Calculated properties

The reaction [CH3O3S]* + HfCp(NMe2)3 → NMe2* + [CH3O3S]Hf(C5H5)(NMe2)2* (HfCp(NMe2)3 = (cyclopentadienyl)tris(dimethylamido)hafnium) at a full inhibitor layer of methanesulfonic acid (bound by MeSO3H + OH* → CH3SO3* + H2O; 4.2 per nm²), less one molecule per cell, on amorphous HfO2 with 6.7 OH per nm² (1.19 nm² cell) was studied in optB88-vdW//r²SCAN+rVV10 (remark: not checked against measurements; one patch of a glass that a learned potential made; the reference layer relaxed to a lower form), where its reaction energy with the products still adsorbed, referenced to the separated reactants equals -0.71 eV.